{"compound": "Ca3P2", "space_group": "C2/m", "system": "electrons", "method": "r²SCAN + spin-orbit coupling", "thermopower S with 1e+18 carriers/cm³ at 600 K [μV/K]": -743, "thermopower S with 1e+19 carriers/cm³ at 600 K [μV/K]": -545, "thermopower S with 1e+20 carriers/cm³ at 600 K [μV/K]": -347, "thermopower S with 1e+21 carriers/cm³ at 600 K [μV/K]": -155}